First-principles data

When HfS (I41md) is calculated with r²SCAN, the volume is 17.1 Å³/atom.
We ran r²SCAN on Ni2As3 (R-3c) and found that its volume is 15.7 Å³/atom.
When MgCoMn3O8 (C2/m) is calculated with r2SCAN+U, the volume is 10.8 Å³/atom.
When Zr2FePt3Si4 (P-4m2) is calculated with r²SCAN, the volume is 15.6 Å³/atom.
We ran r2SCAN+rVV10 on LiAcNI (R3m) and found that its volume is 25.2 Å³/atom.
We ran r²SCAN on SrYAg2 (Amm2) and found that its volume is 27.5 Å³/atom.
We ran r²SCAN on Sc4IrPd2Zn (R-3m) and found that its volume is 17.7 Å³/atom.
We ran r2SCAN+rVV10 on Cu2SnI4 (C2/m) and found that its volume is 33.5 Å³/atom.
When Ti12AuSn3 (Pmmm) is calculated with r²SCAN, the volume is 17.6 Å³/atom.
We ran r²SCAN on Sc3Al2Ge4 (C2/m) and found that its volume is 18.8 Å³/atom.
We ran r2SCAN+rVV10 on C18H34N4O10U (P-1) and found that its volume is 8.8 Å³/atom.
When Nd6N3S4Cl (Pnma) is calculated with r²SCAN, the volume is 22.5 Å³/atom.
We ran r2SCAN+rVV10 on Hg3Sb2At2 (P-1) and found that its volume is 34.4 Å³/atom.
We ran r²SCAN on V12WAl3 (Pmmm) and found that its volume is 13.8 Å³/atom.
We ran r2SCAN+U+rVV10 on MgV8O20 (Pm) and found that its volume is 12.1 Å³/atom.
We ran r²SCAN on Co2Pt9Zn (P4/mmm) and found that its volume is 14.6 Å³/atom.
When CsAcHfS4 (P21/m) is calculated with r2SCAN+rVV10, the volume is 32.4 Å³/atom.
We ran r²SCAN on Ba2SrAu (Pnna) and found that its volume is 51.5 Å³/atom.
We ran r²SCAN on HfZrSn (P4/nmm) and found that its volume is 22.7 Å³/atom.
When MnSn (P6/mmm) is calculated with r²SCAN, the volume is 20.1 Å³/atom.
We ran r²SCAN on Sc3Zr3RuTe2 (P-62m) and found that its volume is 22.0 Å³/atom.
We ran r²SCAN on KBiIF3 (C2/m) and found that its volume is 22.7 Å³/atom.
We ran r²SCAN on Y2MgRh3 (P-3m1) and found that its volume is 18.3 Å³/atom.
We ran r²SCAN on Rb8Au3O2 (P-1) and found that its volume is 33.6 Å³/atom.